First-principles data

Within ωB97M-V//r²SCAN+rVV10, ZnEt2 adsorbed on bare AlN(10-10) (coverage 0.59 per nm², reacted: split into ZnC2H5 (on N) and C2H5 (on Al), 1 Zn-C bond opened) (remark: not checked against measurements; other products may be lower) is found to have an adsorption energy with surface reaction, referenced to the gas-phase molecule (exothermic negative) of -2.87 eV.
Within PBEsol on r²SCAN geometries, the growth-type intrinsic stacking fault (I1) on (0001) in Ru (P6_3/mmc) (biaxially stretched by 2% in the plane) (remark: not checked against measurements) is found to have a planar fault energy of 378 mJ/m².
Within scalar-relativistic r²SCAN, an isolated neutral Cd–Cs atom pair (lowest-energy electronic solution found) is found to have an energy difference ΔE between the second-lowest and lowest electronic configurations found at a separation of 3 Å of 0.03 eV, an energy difference ΔE between the second-lowest and lowest electronic configurations found at a separation of 3.25 Å of 0.22 eV, an energy difference ΔE between the second-lowest and lowest electronic configurations found at a separation of 3.5 Å of 0.40 eV and an energy difference ΔE between the second-lowest and lowest electronic configurations found at a separation of 3.75 Å of 0.55 eV.
the surface obtained from clean α-MoO3(010) by exchanging 1.5 O/nm² for 2 F apiece (1.29 nm² supercell) was studied in r²SCAN+rVV10 (remark: the slab may be too thin), where its average Bader charge on added F atoms coordinated to 1 Mo equals -0.60 e and its mean F-Mo bond length for added fluorine bonded to 1 Mo equals 1.865 Å.
The etch step CH3F(g) → CH3 (on 1 Ge) + F (on 1 Ge) (CH3F breaking its C-F bond) on dimer-reconstructed clean (100) surface of germanium, p(2×2) with buckled dimers (1.28 nm² supercell) was studied in r²SCAN+rVV10 (remark: not checked against measurements), where its forward activation barrier starting from the adsorbed reactant equals 0.49 eV, its energy of the transition state relative to the isolated reactants equals 0.06 eV, its activation energy of the reverse reaction equals 2.38 eV and its Ea,overall (largest rise from any state to a later one) equals 0.49 eV.
The reaction Mg-O + HF → Mg-F + H-O of one molecule with one Mg-O bond in MgSiO3 with an amorphous structure (at one 2.03 Å bond picked as typical, with the attacked Mg bonded to 5 O, and the leaving O to 1 Si and 2 Mg at angles of 121° and 124° to the bond, before the molecule comes) was studied in r²SCAN+rVV10 (remark: a learned potential made the glass), where its net Bader charge of the magnesium atom under attack equals 1.70 e and its atoms-in-molecules (AIM) net charge of the leaving oxygen equals -1.64 e.
the bimolecular gas-phase abstraction step H + SiH(CH3)3 → SiH(CH2)(CH3)2 + H2 was studied in transition-state theory with Eckart tunneling on r²SCAN-D4//ωB97X-D3(BJ), where its common logarithm of the high-pressure limiting rate coefficient in cm³ molecule⁻¹ s⁻¹ at 100 °C equals -11.7, its common logarithm of the high-pressure limiting rate coefficient in cm³ molecule⁻¹ s⁻¹ at 200 °C equals -11.4, its common logarithm of the high-pressure limiting rate coefficient in cm³ molecule⁻¹ s⁻¹ at 300 °C equals -11.2 and its common logarithm of the high-pressure limiting rate coefficient in cm³ molecule⁻¹ s⁻¹ at 400 °C equals -11.1.
a shorted capacitor of wurtzite Al0.67Sc0.33N (0001) on Ti-ended TiN(111) and under Ru(0001) (8 cation planes thick, ordered alloy with zigzag chains of the rarer cation, rock-salt TiN and hcp Ru strained to fit the film, abrupt single-domain model, polarized away from the top interface) was studied in TASK on r²SCAN+rVV10 geometries (remark: the same calculation in HSE06 missed its lab check; the bottom electrode is strained by up to 5.6%), where its n-type SBH (polarization away from the interface) equals 2.03 eV, its φBn at the interface where P points from the film into the electrode equals 2.10 eV, its EF − EV at the interface that the polarisation points away from equals 1.94 eV and its hole Schottky barrier height with polarization pointing toward the interface equals 1.87 eV.
Within r²SCAN-D4/SMD//B3LYP-D4, Si–Si oxidation by HO2⁻(aq) in silicon modeled as the SiHF2-SiH3 cluster (extra explicit H2O: 3, etchant: 1 mol/L, reaction type: multistep oxidation) (remark: this method missed its lab check) is found to have a complexation free energy at 25 °C (reactant complex minus separated reactants) of 18.5 kJ mol⁻¹, a Gibbs free energy of the first intermediate (adduct) relative to the separated reactants at 25 °C of 3.1 kJ mol⁻¹, a Gibbs energy of the second transition state relative to the separated reactants (Si-O forms and Si-O breaks, 25 °C) of 22.2 kJ/mol, a Gibbs energy of the second intermediate relative to the separated reactants (with the bond whole, 25 °C) of 5.6 kJ/mol, a Gibbs energy ΔG at 25 °C of the third intermediate (an adduct) referenced to infinitely separated reactants of -52.9 kJ mol⁻¹ and a Gibbs energy of the fourth transition state relative to the separated reactants (Si-O forms, Si-Si breaks and O-O breaks, 25 °C) of -49.1 kJ/mol.
Within r²SCAN+rVV10, one Na atom on free-standing monolayer 1H-MoTe2 with one Mo vacancy (where it lands, in a periodic sheet of 62 atoms) is found to have a HOMO energy referenced to vacuum at the atom-bearing face of -4.21 eV and a lowest unoccupied level relative to vacuum on the atom side of -3.66 eV.
Within PBE0-D3(BJ)/SMD//B3LYP-D4, the aqueous cleavage of the Ge-N bond of Ge(OH)3-NH2 (a cluster model of the oxidised surface of a nitride of Ge) by water (3 further explicit waters, in pure water, associative path) (remark: this method missed its lab check) is found to have a complexation free energy at 25 °C (reactant complex minus separated reactants) of 3.0 kJ mol⁻¹, a Gibbs free energy of the first transition state (Ge-O bond formation and 2 H transfers) relative to the separated reactants at 25 °C of 37.5 kJ mol⁻¹, a G_rel of the intermediate (adduct, 25 °C, separated reactants as reference) of -13.3 kJ mol⁻¹, a Gibbs free energy of TS2 (Ge–N bond cleavage) relative to the separated reactants at 25 °C of 6.0 kJ mol⁻¹ and a relative free energy of the product complex (PC) at 25 °C, with the sum of the isolated reactants set to zero of -18.6 kJ mol⁻¹.
Mo(CO)6 adsorbed on bare β-Mo2N(001) (coverage 0.69 per nm², intact) was studied in vdW-DF2 (remark: the same calculation in r2SCAN+rVV10 missed its lab check; the surface is metastable, as it has a lower form; at best metastable, as a reacted form is lower in r2SCAN+rVV10), where its adsorption energy, defined as E(adsorbate/surface) − E(surface) − E(free adsorbate) equals -1.56 eV.
Within r²SCAN on HSE06 geometries, the vacancy–vacancy complex (VO–VHf) in HfZrO4 (Pc) (polar orthorhombic, layer-by-layer Hf/Zr ordering on (001), defect charge -3, total spin 1/2, O site (nearest neighbors: 2 Hf + 1 Zr, avg. 2.11 Å), defect point group ≈ C1) is found to have a N↑ − N↓ summed over all Hf atoms of 0.22 electrons, a N↑ − N↓ summed over all O atoms of 0.34 electrons and a N↑ − N↓ summed over all Zr atoms of 0.44 electrons.
the reaction of [Cu(H2O)4]⁺ with N2H4 in water to give [Cu(N2H4)(H2O)3]⁺ and H2O (ligand, in any protonation state: hydrazine) was studied in r²SCAN-D4/SMD//B3LYP-D4 with 12 explicit outer waters (remark: the same calculation in ωB97M-V/SMD missed its lab check; the method's mean absolute error on like measurements is 1.9 log units), where its log K for binding at 25 °C equals 6.2.
Within binary-encounter-Bethe (BEB) theory on Hartree-Fock orbitals with an ωB97M-V threshold, gaseous pyrrole (remark: not checked against measurements) is found to have a rate coefficient for ionization by electron impact (Maxwell–Boltzmann distribution, k_BT_e = 2 eV) of 5.6e-16 m³/s, a rate coefficient for ionization by electron impact (Maxwell–Boltzmann distribution, k_BT_e = 3 eV) of 3.4e-15 m³/s, a rate coefficient for ionization by electron impact (Maxwell–Boltzmann distribution, k_BT_e = 5 eV) of 1.7e-14 m³/s and a rate coefficient for ionization by electron impact (Maxwell–Boltzmann distribution, k_BT_e = 10 eV) of 7.9e-14 m³/s.
the aqueous conversion of [Sc(HO2)3(H2O)3] (distorted dodecahedral, singlet, ligand bound by 3 O and 2 OH, protonated at O and coordinated O ×2) to [Sc(HO2)3(H2O)] (pentagonal bipyramidal, singlet, ligand bound by 3 O and 3 OH, protonated at coordinated O ×3) (balanced by liquid water; ligand, in any protonation state: peroxide) was studied in r²SCAN-D4/SMD//B3LYP-D4 with no outer waters (remark: not checked against measurements), where its standard Gibbs energy change (ΔG°, 25 °C) equals -4.4 kJ mol⁻¹.